DFT results

Calculations on delta-strontium metasilicate with r²SCAN yield a nearest neighbours (Si–O) of 1.60 Å and a nearest neighbours (Sr–O) of 2.45 Å.
Calculations on barium metasilicate (P2_12_12_1) with r²SCAN yield a nearest neighbours (Si–O) of 1.60 Å and a nearest neighbours (Ba–O) of 2.63 Å.
Calculations on LaCrO3 (R-3c) with r²SCAN+U yield a nearest neighbours (Cr–O) of 1.97 Å and a nearest neighbours (La–O) of 2.42 Å.
With r²SCAN+rVV10, we obtain for Ba6IrN (C2/m) a nearest neighbours (Ba–N) of 2.76 Å and a nearest neighbours (Ba–Ir) of 2.98 Å.
With r²SCAN+rVV10, we obtain for Nb2NiSe5 (Cmcm) a nearest neighbours (Ni–Se) of 2.31 Å and a nearest neighbours (Nb–Se) of 2.56 Å.
With r²SCAN+rVV10, we obtain for Nb3PoI7 (P3m1) a nearest neighbours (Nb–I) of 2.75 Å and a nearest neighbours (Nb–Po) of 2.80 Å.
With r²SCAN+rVV10, we obtain for Pt3Se4 (R-3m) a nearest neighbours (Pt–Se) of 2.44 Å.
With r²SCAN, we obtain for Ti4C3N (Pm-3m) a nearest neighbours (Ti–C) of 2.15 Å and a nearest neighbours (Ti–N) of 2.15 Å.
Calculations on rhombohedral perovskite LaCuO3 with r²SCAN yield a nearest neighbours (Cu–O) of 1.95 Å and a nearest neighbours (La–O) of 2.46 Å.
With r²SCAN, we obtain for RbZn2(HPO4)(PO4) (P-1) a nearest neighbours (H–O) of 1.00 Å, a nearest neighbours (P–O) of 1.52 Å, a nearest neighbours (Zn–O) of 1.90 Å and a nearest neighbours (Rb–O) of 2.84 Å.
Calculations on TiAs2O7 (C2/c) with r²SCAN yield a nearest neighbours (As–O) of 1.66 Å and a nearest neighbours (Ti–O) of 1.93 Å.
With r²SCAN, we obtain for La6TiGe2S14 (P3) a nearest neighbours (Ge–S) of 2.18 Å, a nearest neighbours (Ti–S) of 2.59 Å and a nearest neighbours (La–S) of 2.86 Å.
With r²SCAN, we obtain for eta-TiNi3 (P6_3/mmc) a nearest neighbours (Ni–Ni) of 2.44 Å and a nearest neighbours (Ti–Ni) of 2.52 Å.
Calculations on copper(II) metavanadate (P-1) with r²SCAN yield a nearest neighbours (V–O) of 1.66 Å and a nearest neighbours (Cu–O) of 1.89 Å.
With r²SCAN+rVV10, we obtain for InTe (Fm-3m) a nearest neighbours (In–Te) of 3.10 Å.
Calculations on LaSiP3 (P2_1/c) with r²SCAN yield a nearest neighbours (P–P) of 2.19 Å, a nearest neighbours (Si–P) of 2.19 Å and a nearest neighbours (La–P) of 3.01 Å.